According to r2SCAN-D4//ωB97X-D3(BJ), the gas-phase silylation Mo(CH2CHCH2)Cp(CO)2 + SiH4 → Mo(CH2CHCH2)(SiH3)(CO)2 + CpH (remark: not checked against measurements; the saddle lies below the separated products) has an enthalpy of activation at 298 K (singlet pathway, from separated reactants) of 220.5 kJ/mol.